Relaxed structures from a DFT study of the C40 VSi2(0001) / 4 atomic planes of hcp Ru(0001) / C40 VSi2(0001) junction

They can include metastable forms and reference structures, such as a clean host or a free molecule. Learned potentials proposed many of the starting structures, and made any amorphous part.

The stack (12 Ru, 20 Si and 10 V atoms), relaxed in r2SCAN under constraints:
42
Lattice="4.5811 0 0 -2.2906 3.9674 0 0 0 41" pbc="T T F"
Si 4.121 0.736 6.5
Si 1.831 2.126 6.5
V -0.46 3.415 6.5
Si 3.005 0.092 8.601
V 0.685 1.431 8.601
Si 2.947 2.771 8.601
Si 0.659 0.095 10.704
V 2.975 1.43 10.699
Si 0.712 2.767 10.703
Si 4.112 0.736 12.812
Si 1.844 2.131 12.809
V -0.458 3.419 12.807
Si 2.994 0.019 14.937
V 0.695 1.425 14.887
Si -1.624 2.836 14.937
Ru 3.001 1.428 16.807
Ru 0.712 0.112 17.14
Ru 0.712 2.731 17.139
Ru 2.203 0.107 19.249
Ru -0.094 1.428 19.224
Ru 2.204 2.745 19.237
Ru 2.969 1.426 21.341
Ru 0.685 0.112 21.375
Ru 0.681 2.757 21.373
Ru -0.123 1.407 23.463
Ru 2.173 2.75 23.462
Ru 2.174 0.085 23.787
V 4.47 0.093 25.711
Si 2.203 1.5 25.657
Si -0.126 2.654 25.665
Si 3.318 0.797 27.787
V 1.039 2.084 27.791
Si -1.241 3.37 27.786
V 2.184 0.097 29.898
Si -0.134 1.434 29.894
Si 2.21 2.729 29.893
V 4.474 0.098 31.996
Si 2.212 1.437 31.996
Si -0.137 2.726 31.996
Si 3.328 0.793 34.097
V 1.038 2.082 34.097
Si -1.253 3.37 34.097

The stack (12 Ru, 20 Si and 10 V atoms), relaxed in r2SCAN under constraints:
42
Lattice="4.5811 0 0 -2.2906 3.9674 0 0 0 41" pbc="T T F"
V 4.118 0.774 6.5
Si 1.827 2.063 6.5
Si -0.463 3.453 6.5
Si 2.943 0.13 8.601
Si 0.711 1.418 8.601
V 2.972 2.758 8.601
Si 0.711 0.126 10.704
Si 2.949 1.42 10.705
V 0.684 2.756 10.7
V 4.122 0.774 12.81
Si 1.821 2.059 12.813
Si -0.448 3.455 12.812
Si 2.959 0.186 14.945
Si 0.708 1.34 14.936
V 2.984 2.746 14.891
Ru 0.697 2.737 16.816
Ru 0.705 0.091 17.14
Ru 2.99 1.433 17.14
Ru -0.099 1.442 19.231
Ru 2.188 2.762 19.229
Ru 2.195 0.11 19.262
Ru 0.677 0.112 21.38
Ru 2.962 1.427 21.369
Ru 0.671 2.758 21.356
Ru -0.127 1.417 23.469
Ru 2.165 2.762 23.466
Ru 2.166 0.111 23.796
V 4.475 0.108 25.719
Si 2.213 1.517 25.668
Si -0.114 2.67 25.67
Si 3.328 0.811 27.797
V 1.049 2.099 27.8
Si -1.231 3.383 27.795
V 2.199 0.105 29.909
Si -0.119 1.442 29.905
Si 2.225 2.737 29.904
V 4.493 0.104 32.008
Si 2.231 1.444 32.008
Si -0.118 2.732 32.008
Si 3.347 0.799 34.109
V 1.057 2.088 34.109
Si -1.234 3.377 34.109

The stack (12 Ru, 20 Si and 10 V atoms), relaxed in r2SCAN under constraints:
42
Lattice="4.5811 0 0 -2.2906 3.9674 0 0 0 41" pbc="T T F"
Si -0.463 0.804 6.5
V 1.828 2.092 6.5
Si -0.463 3.381 6.5
V 2.973 0.109 8.601
Si 0.653 1.448 8.601
Si -1.578 2.737 8.601
V 0.682 0.108 10.699
Si 2.999 1.445 10.703
Si 0.655 2.74 10.704
Si -0.452 0.809 12.811
V 1.828 2.097 12.806
Si -0.471 3.38 12.812
V 2.978 0.1 14.889
Si 0.668 1.508 14.937
Si 2.995 2.663 14.935
Ru 0.706 0.101 16.814
Ru 3.005 1.417 17.134
Ru 0.71 2.752 17.133
Ru 2.213 0.113 19.247
Ru -0.076 1.432 19.236
Ru 2.216 2.759 19.223
Ru 0.684 0.114 21.35
Ru 2.972 1.432 21.361
Ru 0.682 2.759 21.375
Ru -0.108 1.42 23.464
Ru 2.187 2.755 23.464
Ru 2.191 0.101 23.782
V 4.5 0.103 25.708
Si 2.228 1.511 25.658
Si -0.098 2.666 25.663
Si 3.349 0.811 27.785
V 1.068 2.099 27.792
Si -1.214 3.382 27.786
V 2.215 0.111 29.897
Si -0.103 1.447 29.893
Si 2.241 2.743 29.893
V 4.504 0.111 31.996
Si 2.243 1.451 31.996
Si -0.106 2.739 31.996
Si 3.359 0.806 34.097
V 1.068 2.095 34.097
Si -1.222 3.383 34.097

The stack (12 Ru, 20 Si and 10 V atoms, net moment 3.8 μB), relaxed in r2SCAN under constraints:
42
Lattice="4.5811 0 0 -2.2906 3.9674 0 0 0 41" pbc="T T F"
Si -0.463 0.804 6.5
V 1.828 2.092 6.5
Si -0.463 3.381 6.5
V 2.973 0.109 8.601
Si 0.653 1.448 8.601
Si -1.578 2.737 8.601
V 0.682 0.108 10.7
Si 3.001 1.444 10.709
Si 0.653 2.741 10.709
Si -0.452 0.808 12.817
V 1.828 2.097 12.81
Si -0.472 3.38 12.818
V 2.978 0.1 14.895
Si 0.668 1.508 14.942
Si 2.994 2.663 14.94
Ru 0.707 0.101 16.819
Ru 3.006 1.417 17.139
Ru 0.711 2.752 17.138
Ru -0.075 1.432 19.241
Ru 2.216 2.759 19.228
Ru 2.214 0.113 19.251
Ru 0.684 0.114 21.354
Ru 2.972 1.432 21.364
Ru 0.682 2.759 21.379
Ru -0.108 1.42 23.467
Ru 2.187 2.755 23.467
Ru 2.191 0.101 23.786
V 4.501 0.103 25.71
Si 2.229 1.51 25.662
Si -0.097 2.665 25.666
Si 3.349 0.81 27.787
V 1.069 2.098 27.796
Si -1.213 3.382 27.787
V 2.215 0.11 29.904
Si -0.105 1.446 29.896
Si 2.243 2.743 29.896
V 4.505 0.11 32.004
Si 2.244 1.45 32.004
Si -0.106 2.738 32.004
Si 3.359 0.806 34.105
V 1.069 2.094 34.105
Si -1.222 3.383 34.105

One of the parted halves (10 Si and 5 V atoms), relaxed in r2SCAN with the first 6 atoms held:
15
Lattice="4.5811 0 0 -2.2906 3.9674 0 0 0 41" pbc="T T F"
Si -0.463 0.804 6.5
V 1.828 2.092 6.5
Si -0.463 3.381 6.5
V 2.973 0.109 8.601
Si 0.653 1.448 8.601
Si -1.578 2.737 8.601
V 0.683 0.109 10.701
Si 3.003 1.44 10.7
Si 0.652 2.744 10.7
Si -0.46 0.808 12.818
V 1.826 2.088 12.779
Si -0.47 3.372 12.818
V 2.967 0.113 14.823
Si 0.73 1.437 14.961
Si 2.916 2.752 14.961

One of the parted halves (10 Si and 5 V atoms, net moment 3.7 μB), relaxed in r2SCAN with the first 6 atoms held:
15
Lattice="4.5811 0 0 -2.2906 3.9674 0 0 0 41" pbc="T T F"
Si -0.463 0.804 6.5
V 1.828 2.092 6.5
Si -0.463 3.381 6.5
V 2.973 0.109 8.601
Si 0.653 1.448 8.601
Si -1.578 2.737 8.601
V 0.674 0.107 10.701
Si 2.995 1.443 10.703
Si 0.644 2.74 10.705
Si 4.112 0.799 12.816
V 1.817 2.086 12.792
Si -0.482 3.372 12.816
V 2.962 0.101 14.871
Si 0.708 1.432 14.952
Si 2.927 2.737 14.953

One of the parted halves (12 Ru, 10 Si and 5 V atoms), relaxed in r2SCAN with the first 6 atoms held:
27
Lattice="4.5811 0 0 -2.2906 3.9674 0 0 0 41" pbc="T T F"
V 4.505 0.11 32.004
Si 2.244 1.45 32.004
Si -0.106 2.738 32.004
Si 3.359 0.806 34.105
V 1.069 2.094 34.105
Si -1.222 3.383 34.105
Ru 0.702 0.123 17.144
Ru 2.987 1.447 17.148
Ru 0.694 2.766 17.149
Ru 2.225 0.121 19.238
Ru -0.066 1.445 19.217
Ru 2.225 2.769 19.217
Ru 0.698 0.122 21.371
Ru 2.99 1.442 21.361
Ru 0.7 2.764 21.371
Ru -0.104 1.425 23.477
Ru 2.192 2.763 23.476
Ru 2.193 0.108 23.792
V 4.496 0.107 25.716
Si 2.228 1.517 25.662
Si -0.097 2.67 25.665
Si 3.346 0.813 27.792
V 1.066 2.1 27.798
Si -1.214 3.384 27.792
V 2.214 0.111 29.905
Si -0.104 1.447 29.9
Si 2.241 2.743 29.9

One of the parted halves (12 Ru, 10 Si and 5 V atoms, net moment 1.9 μB), relaxed in r2SCAN with the first 6 atoms held:
27
Lattice="4.5811 0 0 -2.2906 3.9674 0 0 0 41" pbc="T T F"
V 4.505 0.11 32.004
Si 2.244 1.45 32.004
Si -0.106 2.738 32.004
Si 3.359 0.806 34.105
V 1.069 2.094 34.105
Si -1.222 3.383 34.105
Ru 0.705 0.119 17.141
Ru 2.989 1.443 17.144
Ru 0.697 2.763 17.145
Ru 2.228 0.118 19.234
Ru -0.063 1.441 19.214
Ru 2.228 2.765 19.214
Ru 0.701 0.119 21.368
Ru 2.992 1.438 21.357
Ru 0.703 2.761 21.367
Ru -0.101 1.422 23.474
Ru 2.194 2.76 23.472
Ru 2.196 0.105 23.789
V 4.5 0.105 25.711
Si 2.232 1.513 25.66
Si -0.093 2.667 25.662
Si 3.348 0.81 27.788
V 1.069 2.097 27.795
Si -1.211 3.382 27.786
V 2.215 0.11 29.904
Si -0.105 1.446 29.896
Si 2.244 2.743 29.896

One of the parted halves (12 Ru, 10 Si and 5 V atoms), relaxed in r2SCAN with the first 6 atoms held:
27
Lattice="4.5811 0 0 -2.2906 3.9674 0 0 0 41" pbc="T T F"
Si -0.463 0.804 6.5
V 1.828 2.092 6.5
Si -0.463 3.381 6.5
V 2.973 0.109 8.601
Si 0.653 1.448 8.601
Si -1.578 2.737 8.601
V 0.678 0.107 10.699
Si 2.996 1.444 10.705
Si 0.651 2.74 10.704
Si -0.457 0.805 12.813
V 1.822 2.092 12.808
Si -0.479 3.377 12.813
V 2.972 0.099 14.89
Si 0.658 1.507 14.944
Si 2.984 2.659 14.94
Ru 0.688 0.097 16.812
Ru 2.985 1.414 17.13
Ru 0.69 2.752 17.129
Ru 2.181 0.109 19.234
Ru -0.11 1.43 19.246
Ru 2.179 2.752 19.235
Ru 0.654 0.104 21.367
Ru 2.945 1.427 21.388
Ru 0.654 2.751 21.389
Ru 2.177 0.103 23.461
Ru -0.107 1.428 23.458
Ru 2.184 2.747 23.457

One of the parted halves (12 Ru, 10 Si and 5 V atoms, net moment 1.9 μB), relaxed in r2SCAN with the first 6 atoms held:
27
Lattice="4.5811 0 0 -2.2906 3.9674 0 0 0 41" pbc="T T F"
Si -0.463 0.804 6.5
V 1.828 2.092 6.5
Si -0.463 3.381 6.5
V 2.973 0.109 8.601
Si 0.653 1.448 8.601
Si -1.578 2.737 8.601
V 0.682 0.108 10.7
Si 3.002 1.444 10.709
Si 0.653 2.74 10.709
Si -0.45 0.808 12.819
V 1.828 2.096 12.81
Si -0.474 3.38 12.817
V 2.977 0.103 14.894
Si 0.666 1.512 14.946
Si 2.992 2.664 14.941
Ru 0.698 0.101 16.815
Ru 2.996 1.418 17.132
Ru 0.7 2.756 17.132
Ru 2.193 0.113 19.237
Ru -0.099 1.434 19.249
Ru 2.191 2.756 19.237
Ru 0.666 0.108 21.37
Ru 2.957 1.432 21.39
Ru 0.666 2.755 21.391
Ru 2.189 0.107 23.463
Ru -0.095 1.433 23.46
Ru 2.196 2.751 23.459

One of the parted halves (10 Si and 5 V atoms), relaxed in r2SCAN with the first 6 atoms held:
15
Lattice="4.5811 0 0 -2.2906 3.9674 0 0 0 41" pbc="T T F"
V 4.505 0.11 32.004
Si 2.244 1.45 32.004
Si -0.106 2.738 32.004
Si 3.359 0.806 34.105
V 1.069 2.094 34.105
Si -1.222 3.383 34.105
Si 2.16 1.435 25.644
Si -0.025 2.75 25.644
V 4.503 0.108 25.783
Si 3.355 0.813 27.787
V 1.069 2.095 27.826
Si -1.217 3.376 27.787
V 2.215 0.11 29.903
Si -0.106 1.442 29.905
Si 2.245 2.746 29.905

One of the parted halves (10 Si and 5 V atoms, net moment 3.7 μB), relaxed in r2SCAN with the first 6 atoms held:
15
Lattice="4.5811 0 0 -2.2906 3.9674 0 0 0 41" pbc="T T F"
V 4.505 0.11 32.004
Si 2.244 1.45 32.004
Si -0.106 2.738 32.004
Si 3.359 0.806 34.105
V 1.069 2.094 34.105
Si -1.222 3.383 34.105
V 4.504 0.112 25.735
Si 2.177 1.444 25.654
Si -0.039 2.748 25.655
Si 3.353 0.808 27.789
V 1.068 2.095 27.813
Si -1.217 3.382 27.789
V 2.214 0.11 29.903
Si -0.108 1.446 29.901
Si 2.244 2.743 29.901
